Calculated properties

formula & system & functional & remark & ionization potential [eV] \\
\hline
TlGaTe2 & sheet & PBE+D3 & doubtful & 4.78 \\
SnSe & sheet, +2% biaxial strain in its plane & LDA & doubtful: the k-points may have missed a band edge, or a crossing of bands & 4.77 \\
bismuth tellurium chloride & 2D form, uniaxial strain ε$_{xx}$ = +0.8%, x ∥ shortest lattice vector & PBE+D3 & doubtful & 6.01 \\
Pb$_{2}$Sn$_{2}$P$_{2}$IBr & 2D form & r²SCAN+D3(BJ) & doubtful & 5.21 \\
Hf2ZrS4Se2 & sheet, +3.2% uniaxial strain along a shortest lattice vector & HSE06@PBE & - & 6.65 \\
tungsten(IV) sulfide & 2D form & MS2 & - & 5.83 \\
Al$_{6}$Se$_{5}$S & 2D form, +1% equibiaxial in-plane strain & PBEsol & - & 5.91 \\
GeYSbTe$_{4}$ & 2D form & LDA & doubtful & 5.32 \\
MoSSe & 2D form & r2SCAN & doubtful & 6.22 \\
ordered In$_{0.5}$Ga$_{0.5}$Se & 2D form & LDA & doubtful & 6.22 \\
ZrSSe & 2D form, fixed PtSSe cell & PBE & - & 5.67 \\
SnZrS$_{4}$ & 2D form & r2SCAN & - & 6.86 \\
ordered W$_{0.5}$Mo$_{0.5}$Te$_{2}$ & 2D form & r2SCAN & - & 4.96 \\
diantimony tritelluride & 2D form & HSE06 & - & 5.04 \\
Sb$_{6}$STe$_{8}$ & 2D form & HSE03 & - & 5.07 \\
HfZrS2Se2 & sheet, -1% biaxial strain in its plane & PBEsol & - & 5.71 \\
V2O5 & sheet, +1.5% uniaxial strain along a shortest lattice vector & HSE06 & - & 9.86 \\
PbMgO$_{2}$ & 2D form, -1.5% equibiaxial in-plane strain & RPBE & doubtful & 4.04 \\
FeCrBr$_{6}$ & 2D form & r2SCAN & - & 7.09 \\
Ti2W2MoS10 & sheet & r2SCAN & - & 6.24 \\
plumbous oxide & 2D form, fixed SnO cell & LDA & doubtful: it relaxed to a cell whose proportions differ from the given one's by over 8% & 5.28 \\
SnGe$_{5}$O$_{3}$Se$_{3}$ & 2D form & HSEsol & doubtful & 5.62 \\
ordered Mo$_{0.25}$W$_{0.75}$Te$_{2}$ & 2D form & HSEsol & - & 5.12 \\
Sn$_{2}$TiZrS$_{8}$ & 2D form, +1.5% equibiaxial in-plane strain & PBEsol & - & 6.67 \\
LaOBiS$_{2}$ & 2D form, -0.8% equibiaxial in-plane strain & revPBE+D3(BJ) & - & 5.11 \\
GeSc2Se2Te2 & sheet & r²SCAN+rVV10 & doubtful & 6.01 \\
ordered MoSe$_{0.5}$S$_{1.5}$ & 2D form, uniaxial strain ε$_{xx}$ = +0.8%, x ∥ shortest lattice vector & PW91 & - & 5.78 \\
zirconium(IV) selenide & 2D form, uniaxial strain ε$_{xx}$ = +2.4%, x ∥ shortest lattice vector & PBE0@PBE & - & 6.29 \\
ordered GaSe$_{0.5}$S$_{0.5}$ & 2D form, +3% equibiaxial in-plane strain & MS2 & doubtful & 6.02 \\
HfSSe & 2D form & r2SCAN & - & 6.21 \\
Zr2SSe2Te & sheet, +2% biaxial strain in its plane & r2SCAN & - & 5.30 \\
Sn2GeSe6 & sheet & PBEsol & - & 5.83 \\